Calculated properties

Within SG4, SrCa5SSe3Te2 in Cm is found to have a mixing enthalpy with respect to C2/m Ca<sub>6</sub>SSe<sub>3</sub>Te<sub>2</sub> and C2/m Sr<sub>6</sub>SSe<sub>3</sub>Te<sub>2</sub> of 13.46 meV per atom.